Simulation summary

1. dissociative electron ionisation of an isolated MnBr molecule (products: Mn, Br⁺, 2 e⁻): PBE0-D3(BJ)//ωB97X-D3(BJ) (remark: not checked against measurements; includes a large, rough spin-orbit shift) thermochemical onset at 0 K 14.94 eV
2. gas-phase dissociative ionization e⁻ + SiH2(SMe2) → SiH(SMe2) + H⁺ + 2 e⁻: ωB97M-V//ωB97X-D3(BJ) (remark: not checked against measurements) thermochemical onset at 0 K 16.75 eV
3. gas-phase DEA channel SnH(NH2)2 + e⁻ → SnH(NH2) + NH2⁻: ωB97M-V//ωB97X-D3(BJ) (remark: not checked against measurements) thermochemical onset at 0 K 0.90 eV
4. gas-phase dissociative electron attachment e⁻ + RhCp(C2H4) → Rh(C2H4)⁻ + Cp: ωB97M-V//ωB97X-D3(BJ) (remark: not checked against measurements; spin-contaminated) thermochemical onset at 0 K 2.83 eV
5. gas-phase dissociative electron attachment e⁻ + Al(vinyl)Cl → AlCl⁻ + C2H3: ωB97M-V//ωB97X-D3(BJ) (remark: not checked against measurements) thermochemical onset at 0 K 1.64 eV
6. reaction Ni(CO)3(PF3)(g) + e⁻ → Ni(CO)3⁺(g) + PF3(g) + 2e⁻: r2SCAN-D4//ωB97X-D3(BJ) (remark: not checked against measurements; the double hybrid and the other functionals disagree) thermochemical onset at 0 K 9.98 eV
7. the gas-phase ion-pair formation e⁻ + H3PO4 → HOPO2OH⁻ + H⁺ + e⁻, parent molecule: phosphoric acid: r2SCAN-D4//ωB97X-D3(BJ) (remark: not checked against measurements) thermochemical onset at 0 K 14.21 eV
8. gas-phase dissociative ionization e⁻ + Ta(NtBu)(NEtMe)2 → Ta(NEtMe)2 + NtBu⁺ (rearranged) + 2 e⁻: ωB97M-V//ωB97X-D3(BJ) (remark: not checked against measurements) thermochemical onset at 0 K 11.82 eV